At the r2SCAN-L level, the neutral cadmium vacancy in trigonal CdZn2Se2Te [P3m1, trigonal] (24-atom cell, chemical potentials of the pure elements) (remark: doubtful: it includes the strain energy of another functional's geometry) shows an E_f of 2.81 eV.

At the r2SCAN level, a neutral S-on-Cu antisite in FrCu3S2 [P-3m1] (36-atom cell, from the pure elements) shows an E_f of 1.45 eV.

According to PBEsol+D3(BJ), a neutral cadmium antisite on the antimony site in tetragonal sodium cadmium antimonide (NaCdSb) [P4/nmm, tetragonal] (24-atom cell, chemical potentials of the pure elements) (remark: doubtful) has an E_f of 1.32 eV.

At the SevenNet-l3i5 (machine-learned potential) level, the neutral germanium vacancy (next to 4 Ge) in tetragonal ordered Sn0.375Ge0.625 [P-4m2, tetragonal] (Sn-rich case, periodic cell with 32 atoms) shows an E_f of 1.12 eV.

According to HSE06, neutral interstitial cadmium in trigonal magnesium cadmium zinc oxide (MgCdZn4O6) [P3, trigonal] (36-atom cell, chemical potentials of the pure elements) (remark: doubtful: it includes the strain energy of another functional's geometry) has an E_f of 5.09 eV.

At the BEEF-vdW level, a neutral titanium antisite on the platinum site (site 1 of 2) in trigonal titanium tin platinum selenide (TiSnPt2Se8) [P3m1, trigonal] (36-atom cell, chemical potentials of the pure elements) (remark: doubtful: it includes the strain energy of another functional's geometry) shows an E_f of -1.61 eV.

At the MS2 level, a neutral copper antisite on the arsenic site (next to 3 Ni) in hexagonal strontium nickel copper arsenide (Sr2NiCuAs2) [P-6m2, hexagonal] (24-atom cell, chemical potentials of the pure elements) (remark: doubtful: it includes the strain energy of another functional's geometry) shows an E_f of 3.23 eV.

At the r2SCAN level, a neutral Nb-on-Ta antisite (site 2 of 4) in Ta5Nb2MoC8 [C2/m] (32-atom cell, from the pure elements) shows an E_f of 0.08 eV.

At the PBEsol level, a neutral manganese antisite on the germanium site in monoclinic La2Mn2CGe2 [C2/m, monoclinic] (28-atom cell, chemical potentials of the pure elements) (remark: doubtful: the cells may be in different spin or electronic states, so their differences needn't come from the stated change) shows an E_f of 2.18 eV.

According to HSE06, neutral interstitial oxygen in Dion–Jacobson CsBiNb2O7 (44-atom cell, chemical potentials of the pure elements) has an E_f of 0.79 eV.

According to LDA, a neutral Al vacancy (site 3 of 3) in GaAl5As6 [Pmm2] (24-atom cell, from the pure elements) (remark: doubtful: it includes the strain energy of another functional's geometry) has an E_f of 4.06 eV.

According to r2SCAN+D3(BJ), the neutral selenium vacancy (next to 2 Hf and 1 Ta) in monoclinic hafnium tantalum tin selenide (HfTaSnSe6) [Cm, monoclinic] (27-atom cell, chemical potentials of the pure elements) (remark: doubtful: it includes the strain energy of another functional's geometry) has an E_f of 2.47 eV.

According to optB88-vdW, a neutral Cd vacancy (next to 1 Se and 3 Te) in Cd4Hg2Se3Te3 [Pm] (24-atom cell, from the pure elements) (remark: doubtful: it includes the strain energy of another functional's geometry) has an E_f of 1.74 eV.

According to MACE-MPA-0 (machine-learned potential), a neutral Al vacancy in YbAl2 [Fd-3m] (24-atom cell, Yb-rich) has an E_f of 0.75 eV.

At the PBEsol level, a neutral cadmium antisite on the tin site in monoclinic cadmium stannate [C2/m, monoclinic] (28-atom cell, chemical potentials of the pure elements) shows an E_f of 4.80 eV.

At the PBEsol level, the neutral manganese vacancy (next to 12 Ni) in tetragonal Mn-Co-Ni compound Mn2CoNi5 [P4/mmm, tetragonal] (32-atom cell, chemical potentials of the pure elements) shows an E_f of 2.24 eV.

According to PBEsol, the neutral oxygen vacancy (6-fold site) in cubic lithium barium tantalum oxide (LiBa4Ta3O12) [Im-3m, cubic] (40-atom cell, chemical potentials of the pure elements) has an E_f of 6.48 eV.

At the r2SCAN+D3(BJ)+SOC level, a neutral cadmium antisite on the magnesium site (site 2 of 2) in trigonal magnesium cadmium zinc oxide (Mg2CdZn5O8) [P3m1, trigonal] (48-atom cell, chemical potentials of the pure elements) (remark: doubtful: it includes the strain energy of another functional's geometry) shows an E_f of 3.50 eV.

At the PBEsol level, a neutral Si vacancy (10-fold site) in Mn6B2Si [Immm] (36-atom cell, from the pure elements) (remark: doubtful: the cells may be in different spin or electronic states, so their differences needn't come from the stated change) shows an E_f of 2.13 eV.

At the r2SCAN level, a neutral manganese antisite on the yttrium site (site 4 of 4) in orthorhombic yttrium manganese germanide (Y4MnGe8) [Pmm2, orthorhombic] (26-atom cell, chemical potentials of the pure elements) (remark: doubtful) shows an E_f of 3.20 eV.

According to vdW-DF2, a neutral antimony antisite on the arsenic site in triclinic In2Al2AsSb3 [P1, triclinic] (32-atom cell, chemical potentials of the pure elements) (remark: doubtful: it includes the strain energy of another functional's geometry) has an E_f of 0.65 eV.

At the r2SCAN level, the neutral aluminum vacancy in hexagonal Ga2AlN2P [P63mc, hexagonal] (36-atom cell, chemical potentials of the pure elements) shows an E_f of 5.15 eV.

According to PBEsol, the neutral germanium vacancy (site 2 of 5) in trigonal Ge11Si [P31m, trigonal] (Ge-rich case, periodic cell with 72 atoms) has an E_f of 2.03 eV.

According to PET-MAD-S 1.6 (machine-learned potential), neutral copper at an interstitial site in monoclinic Ga2Al4P3Sb3 [Pm, monoclinic] (48-atom cell, chemical potentials of the pure elements) has an E_f of 1.10 eV.

At the PBEsol level, a neutral Br-on-Cl antisite in RbBrCl2 [R-3m] (48-atom cell, from the pure elements) shows an E_f of 0.19 eV.

According to LDA, the neutral tungsten vacancy in triclinic Ta2WCN2 [P1, triclinic] (36-atom cell, chemical potentials of the pure elements) (remark: doubtful: it includes the strain energy of another functional's geometry) has an E_f of 4.39 eV.

At the AM05 level, the neutral strontium vacancy in tetragonal strontium nickel tin germanide (SrNiSn2Ge) [I4mm, tetragonal] (25-atom cell, chemical potentials of the pure elements) (remark: doubtful: it includes the strain energy of another functional's geometry) shows an E_f of 3.23 eV.

At the PBEsol level, a neutral Al vacancy in Zn7Al [C2/m] (32-atom cell, Al-rich) (remark: doubtful) shows an E_f of 0.35 eV.

According to r2SCAN, neutral hydrogen at an interstitial site in cubic copper indium aluminum oxide (CuIn4AlO8) [F-43m, cubic] (28-atom cell, chemical potentials of the pure elements) has an E_f of 0.43 eV.

At the r2SCAN+rVV10 level, the neutral chlorine vacancy (site 2 of 2) in orthorhombic potassium thallium chloride (K2TlCl3) [Immm, orthorhombic] (30-atom cell, chemical potentials of the pure elements) shows an E_f of 4.28 eV.

At the SCAN level, a neutral O interstitial in CuAl5 [P-3m1] (24-atom cell, Cu-rich) (remark: doubtful: it includes the strain energy of another functional's geometry) shows an E_f of -3.98 eV.

At the PBEsol level, a neutral zinc antisite on the aluminum site (site 3 of 3) in tetragonal Ba-Ag-Zn-Al compound Ba2Ag3ZnAl4 [P-4m2, tetragonal] (30-atom cell, chemical potentials of the pure elements) shows an E_f of 0.10 eV.